r²SCAN run on AmAsO4 (space group I41/a) finished: electron occupation of the 4p subshell per arsenic atom = 1.2, centroid of the occupied As 4p PDOS (E_VBM = 0) = -6.37 eV, electron occupation of the 2p subshell per oxygen atom = 4.9, centroid of the occupied O 2p PDOS (E_VBM = 0) = -3.95 eV